According to HSE06, a (0 1 0)-oriented wurtz-stannite FeCu2SiS4 surface (Cu2S2 termination above SiS, from the bulk band edges) has an ionization potential of 5.90 eV.